1. aqueous [In(C3H6NO3)(H2O)4]²⁺, octahedral, singlet, ligand bound by 1 amine N and 1 carboxyl O, protonated at alcohol O; ligand, in any protonation state: L-serinate: B3LYP-D4/C-PCM with no outer waters distance from the In center to the coordinated carboxyl oxygen 2.150 Å, In–N(amine) bond length 2.239 Å, shortest In–OH2 bond length 2.206 Å, longest In–OH2 bond length 2.233 Å
2. aqueous-phase [In(C₆H₆NO₆)(H₂O)₃], capped octahedral, singlet, ligand bound by 1 amine N and 3 carboxyl O; ligand, in any protonation state: nitrilotriacetate: B3LYP-D4/C-PCM with no outer waters distance from the In center to the coordinated carboxyl oxygen 2.189 Å, In–N(amine) bond length 2.392 Å, shortest In–OH2 bond length 2.298 Å, longest In–OH2 bond length 2.303 Å